{"compound": "Pd₅Cu₇", "space_group": "C2/m", "method": "GGA-PBEsol", "electronic density of states near the Fermi level (within about 0.4 eV) [states/eV per atom]": 0.533, "G_H [GPa]": 56.41, "Hill Young's modulus E_H [GPa]": 153.4, "Hill-averaged Poisson ratio": 0.360}
{"compound": "InGa3N2As2", "space_group": "Pm", "system": "neutral As interstitial, 32-atom cell", "method": "BEEF-vdW", "electronic density of states near the Fermi level (within about 0.4 eV) [states/eV per atom]": 0.159}
{"compound": "Y₃ZrAs₄", "space_group": "Cmmm", "method": "HISS", "electronic density of states near the Fermi level (within about 0.4 eV) [states/eV per atom]": 0.200}
{"compound": "Zr₂IrPtSi₂", "space_group": "Pmn2₁", "method": "r²SCAN+rVV10+SOC", "electronic density of states near the Fermi level (within about 0.4 eV) [states/eV per atom]": 0.451}
{"compound": "Zr₂Ni₂Li", "space_group": "P4/mbm", "method": "r²SCAN+rVV10", "electronic density of states near the Fermi level (within about 0.4 eV) [states/eV per atom]": 0.715}
{"compound": "tin arsenide", "space_group": "I4mm", "system": "neutral As antisite on the Sn site (As(Sn)), 32-atom cell", "method": "GGA-PBEsol", "electronic density of states near the Fermi level (within about 0.4 eV) [states/eV per atom]": 0.328}
{"compound": "Sc2CuSi3", "space_group": "Fmmm", "system": "Lu substituting for Sc (next to 2 Cu and 10 Si), 1 in 12", "method": "GGA-PBEsol", "electronic density of states near the Fermi level (within about 0.4 eV) [states/eV per atom]": 0.347}
{"compound": "PtAgF₄", "space_group": "Fmmm", "system": "Hg substitutional on Ag (Hg(Ag)), 1 in 4", "method": "GGA-PBEsol", "electronic density of states near the Fermi level (within about 0.4 eV) [states/eV per atom]": 0.944}
{"compound": "C15 NbCo₂", "space_group": "Fd3̄m", "method": "WC", "electronic density of states near the Fermi level (within about 0.4 eV) [states/eV per atom]": 1.538}
{"compound": "HfTiNi₂Si₂", "space_group": "Amm2", "method": "GGA-PBEsol", "electronic density of states near the Fermi level (within about 0.4 eV) [states/eV per atom]": 0.695}
{"compound": "Hf₅TaC₂", "space_group": "P3m1", "system": "neutral H interstitial (Hᵢ), 32-atom cell", "method": "r²SCAN", "electronic density of states near the Fermi level (within about 0.4 eV) [states/eV per atom]": 0.679}
{"compound": "VRuCoSi3", "space_group": "R3m", "system": "Pt substituting for Ru, 1 in 4", "method": "r²SCAN", "electronic density of states near the Fermi level (within about 0.4 eV) [states/eV per atom]": 0.578}